DFT results

compound, space group, system, theory, remark, oxygen-17 hyperfine interaction tensor eigenvalue closest to zero [MHz], ¹⁷O principal hyperfine coupling constant (middle by magnitude) [MHz], ¹⁷O A-tensor eigenvalue of largest magnitude [MHz], core-polarization contribution to the ¹⁷O isotropic hyperfine coupling constant [MHz]
alpha-quartz SiO2, -, "carbon dopant on a silicon site paired with a tin dopant on a silicon site, charge +1, spin 1/2, about C1 symmetry, nucleus: O with 1 Si at 1.67 Å, with the most spin", HSE06, -, 94.0, 95.2, -310, 112
alpha-Al2O3, R-3c, "iron at an interstitial site, charge +3, spin 1/2, about Ci symmetry, nucleus: O with 1 Fe at 1.89 Å and 4 Al at 1.90 to 2.14 Å, 1.89 Å from the atom with the most spin, mean of 2 alike", HSE06, -, -0.30, 4.06, -6.14, -0.75
m-HfO2, -, "nitrogen dopant on an oxygen site paired with a silicon dopant on a hafnium site, charge +2, spin 1/2, on the O site with 3 Hf at a mean 2.08 Å, about C1 symmetry, nucleus: O with 1 Si at 1.71 Å and 2 Hf at 2.15 to 2.19 Å, 2.38 Å from the atom with the most spin", HSE06, -, -16.8, -17.2, -37.6, 5.09
bixbyite In2O3, Ia-3, "fluorine at an interstitial site paired with hydrogen at an interstitial site, charge +1, spin 1/2, about C1 symmetry, nucleus: O with 4 In at 2.22 to 2.27 Å and 1 O at 2.45 Å, with the most spin", HSE06, the defect's images may have set the spin's place, 41.0, 41.6, -174, 63.0
Ga1 In1 O4 Zn1, P2/m, "missing gallium atom, Ga and Zn ordered in rows, charge -2, spin 1/2, about Cs symmetry, nucleus: O with 2 Zn at 1.97 Å and 1 Ga at 2.15 Å, with the most spin", HSE06, "this charge is never the stable one; a lower, rearranged state exists; the state is in doubt", 76.7, 77.2, -307, 110